compound  case  theory  remark  frozen-geometry removal energy E$_{rem}$ of neutral Ru [eV]
clean RuAl(110) surface  recoil ejection of Ru from the surface, kick along the outward normal to the Ru atom, which has 4 Ru-Ru and 6 Ru-Al bonds to the surface and is outermost, 1.00 nm² cell at 0 K  RPBE on r²SCAN geometries  not checked against measurements  6.83